DFT-r2SCAN run on BaMgNi5P2 (P4/mmm), +0.5% uniaxial strain along [110] finished: mean transverse strain ε_trans = -0.229 %